Relaxed structures from a DFT study of BHF adsorbed on Ir(100)

They can include metastable forms and reference structures, such as a clean host or a free molecule. Learned potentials proposed many of the starting structures, and made any amorphous part.

A slab (BFHIr80), relaxed in rev-vdW-DF2 with the first 48 atoms held:
83
Lattice="10.9144 0 0 0 10.9144 0 0 0 22.5" pbc="T T F"
Ir 0 0 6
Ir 2.729 0 6
Ir 5.457 0 6
Ir 8.186 0 6
Ir 0 2.729 6
Ir 2.729 2.729 6
Ir 5.457 2.729 6
Ir 8.186 2.729 6
Ir 0 5.457 6
Ir 2.729 5.457 6
Ir 5.457 5.457 6
Ir 8.186 5.457 6
Ir 0 8.186 6
Ir 2.729 8.186 6
Ir 5.457 8.186 6
Ir 8.186 8.186 6
Ir 1.364 1.364 7.929
Ir 4.093 1.364 7.929
Ir 6.822 1.364 7.929
Ir 9.55 1.364 7.929
Ir 1.364 4.093 7.929
Ir 4.093 4.093 7.929
Ir 6.822 4.093 7.929
Ir 9.55 4.093 7.929
Ir 1.364 6.822 7.929
Ir 4.093 6.822 7.929
Ir 6.822 6.822 7.929
Ir 9.55 6.822 7.929
Ir 1.364 9.55 7.929
Ir 4.093 9.55 7.929
Ir 6.822 9.55 7.929
Ir 9.55 9.55 7.929
Ir 0 0 9.859
Ir 2.729 0 9.859
Ir 5.457 0 9.859
Ir 8.186 0 9.859
Ir 0 2.729 9.859
Ir 2.729 2.729 9.859
Ir 5.457 2.729 9.859
Ir 8.186 2.729 9.859
Ir 0 5.457 9.859
Ir 2.729 5.457 9.859
Ir 5.457 5.457 9.859
Ir 8.186 5.457 9.859
Ir 0 8.186 9.859
Ir 2.729 8.186 9.859
Ir 5.457 8.186 9.859
Ir 8.186 8.186 9.859
Ir 1.358 1.37 11.821
Ir 4.093 1.366 11.824
Ir 6.828 1.37 11.821
Ir 9.55 1.362 11.825
Ir 1.363 4.091 11.817
Ir 4.093 4.093 11.815
Ir 6.823 4.091 11.817
Ir 9.55 4.093 11.818
Ir 1.362 6.821 11.815
Ir 4.093 6.821 11.818
Ir 6.824 6.821 11.815
Ir 9.55 6.821 11.817
Ir 1.362 9.549 11.827
Ir 4.093 9.544 11.819
Ir 6.823 9.549 11.827
Ir 9.55 9.553 11.826
Ir 0.004 0.001 13.645
Ir 8.182 0.001 13.645
Ir 2.724 2.741 13.64
Ir 5.462 2.741 13.64
Ir 8.187 2.73 13.64
Ir 10.913 2.73 13.64
Ir 0.002 5.458 13.638
Ir 2.728 5.456 13.637
Ir 5.458 5.455 13.637
Ir 8.184 5.458 13.638
Ir 2.721 8.17 13.64
Ir 5.465 8.17 13.639
Ir 8.188 8.184 13.639
Ir 10.912 8.184 13.639
Ir 2.763 10.91 13.668
Ir 5.422 10.91 13.668
B 4.097 10.783 15.473
H 4.092 9.675 15.986
F 4.097 0.925 16.307

A slab (BFHIr80), relaxed in rev-vdW-DF2 with the first 48 atoms held:
83
Lattice="10.9144 0 0 0 10.9144 0 0 0 22.5" pbc="T T F"
Ir 0 0 6
Ir 2.729 0 6
Ir 5.457 0 6
Ir 8.186 0 6
Ir 0 2.729 6
Ir 2.729 2.729 6
Ir 5.457 2.729 6
Ir 8.186 2.729 6
Ir 0 5.457 6
Ir 2.729 5.457 6
Ir 5.457 5.457 6
Ir 8.186 5.457 6
Ir 0 8.186 6
Ir 2.729 8.186 6
Ir 5.457 8.186 6
Ir 8.186 8.186 6
Ir 1.364 1.364 7.929
Ir 4.093 1.364 7.929
Ir 6.822 1.364 7.929
Ir 9.55 1.364 7.929
Ir 1.364 4.093 7.929
Ir 4.093 4.093 7.929
Ir 6.822 4.093 7.929
Ir 9.55 4.093 7.929
Ir 1.364 6.822 7.929
Ir 4.093 6.822 7.929
Ir 6.822 6.822 7.929
Ir 9.55 6.822 7.929
Ir 1.364 9.55 7.929
Ir 4.093 9.55 7.929
Ir 6.822 9.55 7.929
Ir 9.55 9.55 7.929
Ir 0 0 9.859
Ir 2.729 0 9.859
Ir 5.457 0 9.859
Ir 8.186 0 9.859
Ir 0 2.729 9.859
Ir 2.729 2.729 9.859
Ir 5.457 2.729 9.859
Ir 8.186 2.729 9.859
Ir 0 5.457 9.859
Ir 2.729 5.457 9.859
Ir 5.457 5.457 9.859
Ir 8.186 5.457 9.859
Ir 0 8.186 9.859
Ir 2.729 8.186 9.859
Ir 5.457 8.186 9.859
Ir 8.186 8.186 9.859
Ir 1.366 1.364 11.828
Ir 4.088 1.364 11.824
Ir 6.822 1.364 11.815
Ir 9.555 1.364 11.822
Ir 1.366 4.096 11.825
Ir 4.097 4.086 11.814
Ir 6.82 4.096 11.822
Ir 9.541 4.082 11.805
Ir 1.368 6.822 11.794
Ir 4.1 6.822 11.809
Ir 6.829 6.822 11.819
Ir 9.554 6.822 11.819
Ir 1.366 9.547 11.825
Ir 6.82 9.547 11.822
Ir 4.097 9.557 11.814
Ir 9.541 9.561 11.805
Ir 5.458 0.002 13.64
Ir 8.188 -0.001 13.638
Ir 2.73 2.731 13.643
Ir 5.458 2.727 13.64
Ir 8.188 2.729 13.638
Ir 10.912 2.734 13.639
Ir 5.475 5.449 13.639
Ir 8.196 5.456 13.637
Ir 5.474 8.194 13.639
Ir 8.196 8.187 13.637
Ir 2.73 10.912 13.642
Ir 10.912 10.909 13.639
Ir 0.01 5.468 13.673
Ir 2.727 5.471 13.709
Ir 0.01 8.175 13.673
Ir 2.727 8.172 13.708
H 3.63 6.819 14.587
B 1.237 6.821 14.909
F 1.293 6.822 16.241

A slab (BFHIr80), relaxed in rev-vdW-DF2 with the first 48 atoms held:
83
Lattice="10.9144 0 0 0 10.9144 0 0 0 22.5" pbc="T T F"
Ir 0 0 6
Ir 2.729 0 6
Ir 5.457 0 6
Ir 8.186 0 6
Ir 0 2.729 6
Ir 2.729 2.729 6
Ir 5.457 2.729 6
Ir 8.186 2.729 6
Ir 0 5.457 6
Ir 2.729 5.457 6
Ir 5.457 5.457 6
Ir 8.186 5.457 6
Ir 0 8.186 6
Ir 2.729 8.186 6
Ir 5.457 8.186 6
Ir 8.186 8.186 6
Ir 1.364 1.364 7.929
Ir 4.093 1.364 7.929
Ir 6.822 1.364 7.929
Ir 9.55 1.364 7.929
Ir 1.364 4.093 7.929
Ir 4.093 4.093 7.929
Ir 6.822 4.093 7.929
Ir 9.55 4.093 7.929
Ir 1.364 6.822 7.929
Ir 4.093 6.822 7.929
Ir 6.822 6.822 7.929
Ir 9.55 6.822 7.929
Ir 1.364 9.55 7.929
Ir 4.093 9.55 7.929
Ir 6.822 9.55 7.929
Ir 9.55 9.55 7.929
Ir 0 0 9.859
Ir 2.729 0 9.859
Ir 5.457 0 9.859
Ir 8.186 0 9.859
Ir 0 2.729 9.859
Ir 2.729 2.729 9.859
Ir 5.457 2.729 9.859
Ir 8.186 2.729 9.859
Ir 0 5.457 9.859
Ir 2.729 5.457 9.859
Ir 5.457 5.457 9.859
Ir 8.186 5.457 9.859
Ir 0 8.186 9.859
Ir 2.729 8.186 9.859
Ir 5.457 8.186 9.859
Ir 8.186 8.186 9.859
Ir 1.366 1.366 11.817
Ir 4.093 1.364 11.819
Ir 6.82 1.367 11.818
Ir 9.55 1.364 11.815
Ir 1.37 4.089 11.823
Ir 4.093 4.095 11.825
Ir 6.817 4.09 11.823
Ir 9.55 4.089 11.823
Ir 1.367 6.823 11.827
Ir 4.093 6.819 11.826
Ir 6.819 6.824 11.827
Ir 9.55 6.825 11.82
Ir 1.367 9.55 11.815
Ir 4.093 9.55 11.817
Ir 6.819 9.551 11.815
Ir 9.55 9.55 11.817
Ir 0.001 0 13.637
Ir 2.727 -0.001 13.638
Ir 5.459 0 13.639
Ir 8.185 0.001 13.637
Ir 0.006 2.715 13.639
Ir 2.73 2.727 13.64
Ir 5.456 2.728 13.64
Ir 8.181 2.714 13.64
Ir 2.726 5.457 13.646
Ir 5.461 5.457 13.646
Ir 0.005 8.2 13.639
Ir 2.729 8.187 13.639
Ir 5.455 8.188 13.639
Ir 8.18 8.201 13.639
Ir 8.223 5.457 13.671
Ir 10.88 5.458 13.669
B 9.537 5.508 15.479
H 9.546 6.591 16.038
F 9.54 4.418 16.271
